Calculated properties

With LAK on r²SCAN geometries, we obtain for an O atom (bonded to 1 In, 1 Ga and 1 Zn at 1.88 to 2.20 Å) in amorphous InGaZnO4 (cooled at 3 K/ps) (defect-free, quenched sample 2) (remark: such values missed their lab check; a learned potential made the glass) an electric quadrupole coupling constant C_Q of the O-17 nucleus of 3.86 MHz.